formula & space group & functional & remark & alloy formation enthalpy from the P$\bar{6}$m2 parent compounds SrAuSb and CaAuSb [meV per atom] \\
\hline
SrCaAu$_2$Sb$_2$ & Cm & DFT (PBEsol) & doubtful: the cell and its end members may not have kept one structure & 6.890 \\